Calculated properties

| crystal | case | functional | remark | quadrupole coupling C_Q of ¹¹⁵In [MHz] | field-gradient asymmetry η |
|---|---|---|---|---|---|
| InGaZnO4 (amorphous, low density, 4.75 g/cm³) | In atom (bonded to 6 O at 2.12 to 2.45 Å), no defects, quench #8 | r²SCAN | such values missed their lab check, which had only other elements; a learned potential made the glass | -99 | 0.57 |